Simulation summary

Within DFT-r2SCAN, Al at the coincidence interface of Ir(111) with Al-terminated α-Al2O3(0001) (one solute atom per 0.77 nm², matched at 3:1 surface cells, rotated by 30°, Al2O3 strained by -1.1% and -1.1%) (remark: not checked against measurements; an idealized interface, with no sites tried inside the Al2O3; the cell's two interfaces act on each other across the thin layer) is found to have a free-surface segregation energy from a substitutional site in bulk Ir (negative if bound) (solute on the Ir fracture surface) of -0.41 eV.

Ru at the coincidence interface of Ir(111) with N-terminated WC-type TaN(0001) (one solute atom per 1.02 nm², matched at 16:13 surface cells, rotated by 13.9°, TaN strained by 2.7% and 2.7%) was studied in DFT-r2SCAN (remark: not checked against measurements; an idealized interface, with no sites tried inside the TaN; the fracture surfaces are metastable), where its free-surface segregation energy from a substitutional site in bulk Ir (negative if bound) (solute on the TaN fracture surface) equals 1.12 eV.